r2SCAN meta-GGA gives a neutral vacancy on the N sublattice (V_N) in LaTa2N4 (lanthanum tantalum nitride) [Cmcm] (N-rich limit) a formation energy of 2.68 eV.
r2SCAN meta-GGA gives a neutral vacancy on the In sublattice (V_In) in Heusler Au2ZrIn [Fm-3m] (In-rich limit) a formation energy of 0.73 eV.